Simulation summary

1. InGaZnO$_{4}$ in the amorphous state, Ga atom (neighbours O at 1.84, 1.84 and 1.94 Å; H at 1.54 Å; nearest metal Ga at 3.04 Å; 1.54 Å from the defect) at an O vacancy holding two H (charge 0; as two H on metals; the missing O was bonded to 2 In and 1 Ga; nearest metals In at 2.0 Å, Ga at 2.0 Å, In at 2.9 Å, Ga at 3.6 Å and Ga at 3.9 Å): r²SCAN (remark: not checked against measurements; a learned potential made the glass; includes a lasting rearrangement of the glass; with the core hole its sign may differ) initial-state contribution to the Ga 1s binding energy shift from the average over Ga atoms in the defect-free film -0.21 eV, initial-state gallium 1s core-electron binding energy minus that of the same atom without the defect -0.19 eV